Simulation summary

r2SCAN with HSE06 band edges gives a Mg vacancy defect in magnesium aluminum titanium oxide (MgAl2TiO6) (No. 146) an emission FWHM at 300 K for electron capture in charge state -1 of 0.78 eV. r2SCAN with HSE06 band edges gives a Cd self-interstitial in TlCd(NO2)3 (No. 146) (remark: further charges may be stable) a (+2/+1) defect level above the top of the valence band of 1.59 eV and a (+2/+1) defect level below the bottom of the conduction band of 2.26 eV. r2SCAN meta-GGA predicts that Mo migration by the interstitial mechanism in CdTe (F-43m) (zinc-blende, charge +1, unpaired electrons: 5) has a 3D migration energy barrier Em of 0.23 eV. r2SCAN+rVV10 with HSE06 band edges predicts that a S vacancy defect in Sr3Te2S (No. 139) (remark: further charges may be stable) has a (+2/+1) defect level above the top of the valence band of 1.21 eV, a (+2/+1) defect level below the bottom of the conduction band of 1.29 eV, a (+1/0) defect level above the top of the valence band of 2.21 eV and a (+1/0) defect level below the bottom of the conduction band of 0.30 eV. r2SCAN meta-GGA predicts that a randomly substituted solid solution of Ge0.619Ti0.381O2 (No. 136) has an avg. NN spacing (Ge–O) of 1.90 Å and an avg. NN spacing (Ti–O) of 1.95 Å. HSE06 hybrid DFT predicts that the (11-20) surface of RbNiBr3 (P63/mmc) (ending in half a plane of RbNiBr over Br, from the bulk band edges) has a VBM depth below vacuum of 6.46 eV. r2SCAN meta-GGA predicts that a (1 0 2)-oriented surface of MnFe5 intermetallic (No. 38) (terminated by 2 Fe over Fe) has a vacuum work function of 4.00 eV. r2SCAN with HSE06 band edges gives F substituting for O in strontium calcium oxide (Sr3CaO4) (No. 65) (4i, frac. coords. 0 0.26 0, growth conditions minimizing the defect's E_form) a formation energy at the VBM for charge state +1 of -3.56 eV and a formation energy at the VBM for charge state 0 of 1.23 eV.